{"formula": "monoclinic HfO2", "sg": "P21/c, no. 14", "case": "Cu interstitial complexed with Ca substituting for Hf, charge +2, spin 1/2, about C1 symmetry, nucleus: Hf with 7 O at 2.07 to 2.18 Å, 2.07 Å from the atom with the most spin", "xc": "DD-PBE0 on HSE06 geometries", "atomic spin population (Voronoi partitioning) [electrons]": -0.018}
{"formula": "3C-SiC", "sg": "F-43m, no. 216", "case": "Au substituting for Si, 3C polytype, charge +1, spin 1, about C1 symmetry, nucleus: Si with 4 C at 1.87 to 1.88 Å, 1.87 Å from the atom with the most spin", "xc": "PBEsol on HSE06 geometries", "remark": "the ground state is unsure", "atomic spin population (Voronoi partitioning) [electrons]": 0.015}